compound  symmetry  method  enthalpy of formation [eV per atom]  experiment
K5Mo3Re8O31  Amm2  r²SCAN  -1.93  -
α-ferric oxide  -  PBE+U  -1.65  formation enthalpy = -825.5 kJ/mol, or -1.711 eV/atom (298 K)
monoclinic Na2Ba(O2)2  C2/m  r²SCAN  -1.55  -
tetragonal NaTc2As2  I4/mmm  r²SCAN  -0.26  -
tetragonal Ta7Fe4Si2C7  I4/mmm  r²SCAN  -0.51  -
NaMnTe2  P312  r²SCAN  -0.66  -
BaPa2O6  P63/mmc  r2SCANh  -3.82  -
orthorhombic Y3Sn2Si  Cmcm  r²SCAN  -0.83  -
orthorhombic Li5SbSe4  Immm  r2SCANh  -1.11  -
monoclinic KAlCr2O8  C2/m  r²SCAN  -2.23  -
triclinic Ba3La2Fe3O12  P1  r2SCAN+U  -2.54  -
monoclinic AcSeBr  P21/c  r2SCAN+rVV10  -2.36  -
trigonal K3NaAlH6  P-3m1  r²SCAN  -0.27  -
cubic lithium antimonide  -  r2SCAN+rVV10  -0.72  -
cubic LiSc2Pt  Fm-3m  r²SCAN  -0.78  -
monoclinic AgTe3  C2  r²SCAN  0.04  -